HISS + transition-state theory with r²SCAN prefactors gives a pair of H atoms in an O vacancy of amorphous InGaZnO4 (cooling rate 270 K/ps) (avg. over sites) (remark: a learned potential made the glass; not checked against measurements; in r2SCAN it would probably ionise first at some sites) a log10 of the lowest-barrier hop's rate per second (charge 0, from two H on metals to one H on metal and a hydroxyl, at 100 °C) of -5.9, a log10 of the lowest-barrier hop's rate per second (charge 0, from two H on metals to one H on metal and a hydroxyl, at 250 °C) of -0.4 and a log10 of the lowest-barrier hop's rate per second (charge 0, from two H on metals to one H on metal and a hydroxyl, at 400 °C) of 2.7.